Calculated properties

Task: estimate the r2SCAN+rVV10 result for SiMe4 adsorbed on bare monoclinic ZrO2(-111) (undissociated, 0.75 molecules/nm²).
Answer: net QTAIM charge of the adsorbate 0.02 e and vacuum level shift upon adsorption -0.43 eV